DFT results

crystal	system	method	remark	energy of the substitutional C above the most stable state of C there [eV]	energy of the interstitial C above the most stable state of C there [eV]
C diffusion along the Σ13 (31-40)[0001] symmetric tilt grain boundary in hcp Ru	-	DFT (r2SCAN)	this method missed its lab check	0.94	0.00
C diffusion along the coincident-site Rh(111)/TaN(0001) heterointerface (N-terminated, WC-type TaN)	domain-matched at 16:13 surface unit cells, 13.9° twist, TaN carrying strains of 1.5% and 1.5%	DFT (r2SCAN)	this method missed its lab check; an idealized interface	0.00	0.12